We ran r2SCAN+rVV10 on S-covered 4H-SiC(11-20) (bare starting surface, 0.9 S nm⁻²) (1.07 nm^2 surface supercell) (remark: from a provisional projection) and found that its initial mean ICOHP of intact C–Si backbonds, surface C later bonded to 1 added S is -8.53 eV and its avg. ICOHP (C–Si back bonds, intact), after modification, surface C bound to 1 added S is -6.90 eV. We ran GGA-PBEsol on a freestanding 0.41 nm thick membrane with (111) surface orientation, made of cobalt monoaluminide (CoAl) [Pm-3m, No. 221] (5 atomic planes, both outermost planes Al, [10-1] transport at 300 K) (remark: not checked against measurements) and found that its conductivity ratio σ/σ_bulk assuming equal, constant relaxation times is 1.07. We ran r²SCAN on BP (F-43m) with Cd replacing 1.56% of the B atoms (6.7×10²⁰ cm⁻³) (regularly spaced neutral dopants, constrained to the pristine r2SCAN cell) (remark: not checked against measurements) and found that its mean Δa/a0 (free cell) is 0.462 %, its Δa/a per unit doping concentration is 6.90 Å^3 and its calculated band gap change due to dopant-induced lattice strain alone is 0.019 eV. We ran transition-state theory on HSE06-D3(BJ)//r2SCAN+rVV10 with a ωB97M-V cluster correction on the etch step (*N)2(*NH)Si(OCH3) + HF(g) → (*N)2SiF(OCH3)···*NH2 (HF adding across the Si-N back bond (to *NH)) on β-Si3N4(0001) with 6.0 NH2 and 6.0 NH per nm² (1.50 nm² cell) (remark: r2SCAN+rVV10 missed its lab check on barriers) and found that its log10 of the rate constant in s⁻¹ for passage from the adsorbed state through the TS at 25 °C is -14.5, its log10 of the rate constant in s⁻¹ for passage from the adsorbed state through the TS at 250 °C is -2.9 and its log10 of the rate constant in s⁻¹ for passage from the adsorbed state through the TS at 600 °C is 3.2. We ran LAK on r2SCAN geometries on an O atom (neighbours Ga at 1.87 Å (which has 4 O), Ga at 1.87 Å (4 O), Ga at 2.07 Å (3 O); 3.14 Å from the defect) at an O vacancy (charge 0; the missing O was bonded to 3 Ga; nearest metals Ga at 1.4 Å, Ga at 1.5 Å, Ga at 2.8 Å, Ga at 3.4 Å and Ga at 3.6 Å) in a-GaZnO (Ga:Zn = 2:1) (remark: such values missed their lab check; a learned potential made the glass; includes a lasting rearrangement of the glass) and found that its C_Q (e²qQ/h) of ¹⁷O is 5.58 MHz and its electric-field-gradient (EFG) asymmetry η is 0.42. We ran RPBE//rev-vdW-DF2 on (CH3)2NNH2 adsorbed on the Ru(0001) surface at an ethylbenzene precoverage of 1.3 nm⁻² (1.59 nm² cell, PhEt: ethylbenzene) (remark: the same calculation in rev-vdW-DF2 missed its lab check on clean surfaces) and found that its ΔE_ads (negative for stable adsorption) is -0.05 eV. When the (N_O + N_O) complex in α-quartz germanium(IV) oxide (charge +1, C1 symmetry, local vibrational mode: the 3rd highest of 5, in a phonon gap) is calculated with r²SCAN (remark: its lab check passed, but had no case like this), the harmonic vibrational wavenumber is 787 cm⁻¹, the harmonic vibrational wavenumber after double ¹⁴N → ¹⁵N substitution of the defect's two N atoms is 774 cm⁻¹ and the ω_harm (¹⁶O → ¹⁸O at a nearby O) is 762 cm⁻¹. When the etch step (*O)(*Si)(*SiF)SiF + HF(g) → (*O)(*Si)SiF2 + *SiHF (HF breaking the Si-Si dimer bond; O inserted in one of its back bonds) on Si(100)-(2×1), with one F on each dimer atom (1.18 nm² cell) is calculated with r2SCAN+rVV10 (remark: this method missed its lab check on barriers), the E(TS) − E(adsorbed reactants) is 1.63 eV. When Si-Si bond oxidation in an aqueous medium with HO2⁻ as the oxidant (silicon represented by a Si(SiH3)(OH)2-SiH3 cluster) (stepwise oxidative pathway, 1 M etchant, 4 added explicit waters) is calculated with ωB97M-V/C-PCM//B3LYP-D4 (remark: this method missed its lab check; the change with temperature is unreliable), the log10 of the reaction rate per bond in 1/s from the Eyring equation at 80 °C with 1 M etchant is 8.5. When a silicon monovacancy near the interface of Si2N2O with the (001) face of silicon (3.5 Å from interface 2 into the Si, bonded to 4 Si atoms) is calculated with TASK (remark: one site in one model; a nearby site is lower; a lower state of another sort isn't counted; includes a wider rearrangement of the stack; the carrier is trapped on other atoms nearby; its rebonding leaves an atom further out short of a bond; not converged with the cell's size; the same calculation in HSE06 missed its lab check), the disproportionation energy U_eff for 2 D^q → D^(q+1) + D^(q−1), q = 0 is 0.39 eV. We ran HSE06 on r2SCAN+rVV10 geometries on layered hexagonal (held flat) AlN with Mg on 12.5% of the cation sites and Zr on 12.5% of the cation sites, with the dopants confined to every second basal plane (stress-free, Al36Mg6Zr6N48 cell) (remark: this method missed its lab check) and found that its calculated band gap Eg (counting any defect levels) is 2.38 eV. When the reaction SiH3N(CH3)2* → N(CH3)2* + SiH3* on Co/Si-terminated CoSi(100) precovered with 2.6 acac per nm² (1.56 nm² cell, acac: acetylacetonate) is calculated with harmonic transition-state theory on rev-vdW-DF2 (remark: this method missed its lab check on clean surfaces' barriers; it may split as it lands; only an estimate, as no saddle converged; may be too fast, as any rise to the separated fragments isn't counted), the log10 of the forward rate coefficient in s⁻¹ at 200 °C is -5.2, the log10 of the forward rate coefficient in s⁻¹ at 300 °C is -2.6 and the log10 of the forward rate coefficient in s⁻¹ at 400 °C is -0.7. We ran B3LYP-D4/C-PCM on the intermediate in the aqueous cleavage of the Si-H bond of Si(OH)3-H by OH⁻ with N(CH3)4⁺ (3 further explicit waters, etchant at 1 mol/L, its parts already together, associative path; at this point: adduct) and found that its length of the Si–H bond to the leaving group is 1.545 Å. When an O atom (bonded to 3 Ga; 3.09 Å from the defect) at an O vacancy with one H 2.5 Å away (charge -1; as H on metal; the missing O was bonded to 3 Ga; the metals nearest to the vacant site are Ga at 1.1 Å, Ga at 1.6 Å, Ga at 2.5 Å, Ga at 3.1 Å and Ga at 3.4 Å) in amorphous-phase Ga2O3 is calculated with LAK on r2SCAN geometries (remark: such values missed their lab check; a learned potential made the glass; metals trap two of the electrons), the C_Q (e²qQ/h) of ¹⁷O is 5.33 MHz. When the (Ge_La + O_i) complex in hexagonal lanthanum sesquioxide (charge +2, spin 1/2, about C1 symmetry, nucleus: O with 1 O at 1.32 Å and 5 La at 2.61 to 3.20 Å, 1.32 Å from the atom with the most spin) is calculated with HSE, the site-projected net spin of p character (PAW sphere) is 0.302 electrons. When an In atom (bonded to 5 O; 3.77 Å from the defect) at interstitial H (charge +1; as a hydroxyl; nearest metals In at 2.6 Å, Ga at 2.7 Å, In at 2.7 Å, In at 3.3 Å and In at 3.4 Å) in amorphous In-Ga-Zn-O (In:Ga:Zn = 10:1:1) is calculated with HSE06 on r2SCAN geometries (remark: such values missed their lab check, which had only other elements; a learned potential made the glass; includes a lasting rearrangement of the glass), the indium-115 quadrupolar coupling C_Q is 228 MHz.